DFT results

Task: estimate the r2SCAN on r2SCAN+rVV10 geometries result for a free-standing (-111) film of 6 cation layers cut from monoclinic (P21/c) HfO2 (bare, doped with 1 Nb for Hf and 1 N for O per 44 Å² cell, dopants in the outermost cation layer) (remark: the same calculation in r2SCAN+rVV10 missed its lab check).
Answer: segregation energy from the film's middle (negative if favorable) -0.499 eV per Nb